First-principles data

Crystal, Space group, System, Method, Computed band-gap energy [eV], experiment
alpha-HgI2, P42/nmc, -, LDA (VWN), 0.96, "band gap 2.15 eV (298 K, direct)"
GeSi₃O₈, "Cmmm, No. 65", -, GW (G₀W₀@PBE), 6.63, -
Ti₃MoSi₄, "Pm, No. 6", -, DFT-LDA, 0.00, -
GeGaSbTe4, -, "sheet, +3.6% biaxial strain in its plane", RPBE+SOC, 0.17, -
ZrAu₂, "I4/mmm, No. 139", -, DFT (PBE), 0.00, -
Hf₇ZrC₈, "C2/m, No. 12", under an applied pressure of 10 GPa, optB86b-vdW, 0.00, -
Mn₂NiCo, "C2/m, No. 12", under an applied pressure of 7.5 GPa, DFT (PBEsol), 0.00, -
wurtzite LiF, -, -, GW (G₀W₀@PBE), 12.01, "LiF (rock-salt, Fm-3m): band gap 14.0 eV (approximate)"
zinc-blende ZnS, -, uniaxial strain ε = -0.75% along [111], GW (G₀W₀@PBE), 3.31, "unstrained ZnS (zincblende, F-43m): band gap 3.8 eV (direct)"
Sr₂ZnH₆, "I4/mmm, No. 139", -, WC, 1.12, -
wurtzite AlN, P63mc, "+1.6% uniaxial strain along [0001], other dimensions held", DFT-LDA, 4.31, "unstrained AlN (adamantine, P63mc): band gap 6.2 eV (300 K)"
YScAl₂N₄, "Fmmm, No. 69", -, DFT (r2SCAN), 1.15, -